First-principles data

At the r²SCAN+rVV10 level, Cs3Pu3SbSe8 (R-3m) shows a D(E_F) with spin-orbit interaction of 0.76 per eV per atom.
According to r²SCAN, La3Rh2PtIn3 (P-62m) has an interband ε_2 averaged over 800–2500 nm of 36.
According to r²SCAN+U shifted to the HSE06 gap, MnSn3(PO4)4 (Pm) has a n_∞ of 1.79, an ε_inf of 3.19, a refractive index n (λ = 589 nm) of 1.83, a birefringence in the long-wavelength limit of 0.023, a Δn at 589 nm of 0.042 and a direct absorption onset at α = 1 μm⁻¹ of 2.98 eV.
According to r²SCAN, Y3CuAl3Sn2 (P-62m) has a dip position in the reflection spectrum of 420 nm and a dip reflectivity R_dip of 49 %.